At the N12 level, ZnIrBa<sub>2</sub>N (P4/mmm, no. 123) (uniaxially strained by -1% along [110]) shows a V/N of 24.7 Å³/atom.
According to PET-OMAD-S (machine-learned potential), Ti4CAs2N (P-3m1) has a V/N of 12.7 Å³/atom.